With rev-vdW-DF2, we obtain for the reaction CHCHCO* + O* → CCHCO* + OH* on the Ni(111) surface a TS C···H distance (bond cleavage) of 1.45 Å, a dTS(H-O), forming bond of 1.24 Å, an absolute value of the transition-state imaginary frequency, frozen slab of 1639 cm^-1, a net Bader charge of the adsorbate at the transition state of -1.50 e and a zero-point energy correction to the forward activation energy of -0.15 eV. With LAK ΔSCF on r2SCAN geometries, we obtain for an In atom (neighbours O at 2.13, 2.14, 2.16, 2.22 and 2.25 Å; H at 1.87 Å; nearest metal Ga at 3.07 Å; 1.87 Å from the defect) at interstitial H (charge -1; as H on metal; nearest metals In at 1.9 Å, In at 2.0 Å, In at 2.8 Å, In at 3.1 Å and In at 3.4 Å) in amorphous mixed oxide of indium, gallium and zinc in the atomic proportions 2:2:1 (remark: not checked against measurements; a learned potential made the glass; usually not the lowest form at this charge; without the cell's charged background, about 0.2 eV higher per unit of positive charge) an In 3d XPS binding energy shift vs. the mean over In atoms in the defect-free film of -0.58 eV. Calculations on a Cl_i center in zinc-blende ZnTe with HSE06 yield a closest chlorine–zinc distance, charge state +1 of 2.30 Å. Calculations on the reaction Mo(PhEt)2(g) → Mo(s) + 3/2 cyclo[C(CHCH2)CHCHCHCHCH](g) + 2 C2H4(g) (PhEt: ethylbenzene) with CCSD(T) with measured sublimation enthalpies yield a ΔH_rxn(298 K) of 1.34 eV.